twin boundary in NiSi (MnP-type, twin plane (122)) | LAK + Landauer transport (remark: the same calculation in r2SCAN missed its lab check on pure metals' clean boundaries) | specific resistance 1.57 fΩ m² | mean electron reflection probability 47.7 % | Landauer conductance per area 0.3044 ×10¹⁵ S/m²
the fcc Cu(111) / fcc Ir(111) junction, listed from the bottom up, matched at 16:13 surface cells, strained by up to 1.6%, each crystal's close-packed rows turned from the last one's by 14° | r2SCAN + Landauer transport (remark: this method missed its lab check; an idealized interface) | specific resistance 0.579 fΩ m² | mean electron reflection probability (incident from the lower Cu) 31.0 % | mean electron reflection probability (incident from the upper Ir) 58.2 % | Landauer conductance per area 0.7706 ×10¹⁵ S/m²